| compound | symmetry | system | method | remark | result |
|---|---|---|---|---|---|
| HfO2 | Pca21 | vacancy of Hf next to a vacancy of O, charge -1, spin 1/2, on the O site with 3 Hf at a mean 2.10 Å, about C1 symmetry, nucleus: Hf with 8 O at 2.05 to 2.71 Å, 2.71 Å from the atom with the most spin | r2SCAN on HSE06 geometries | this charge is never the stable one; the electron may be partly the host's own | net spin on the atom (in its Voronoi cell) -0.007 electrons |
| In3AlAs4 | P-43m | La on Al's site, an ordered alloy, in the growth that favours it most, with chemical potentials relative to the elements of -3.56 eV for La and -1.12 eV for Al | r2SCAN+rVV10 with HSE06 band edges | not converged with the cell's size; not checked against measurements | formation energy with Fermi level at valence band top (charge +2) 2.74 eV; formation energy with Fermi level at valence band top (charge +1) 2.17 eV; formation energy with Fermi level at valence band top (charge 0) 1.98 eV; formation energy with Fermi level in mid gap 1.98 eV |